Computed values

We ran DFT-PBEsol on Co2Fe (I4/mcm) and found that its heat of formation is 0.29 eV/atom. When InVF6 (Fm-3m) is calculated with DFT-r2SCAN, the heat of formation is -2.98 eV/atom.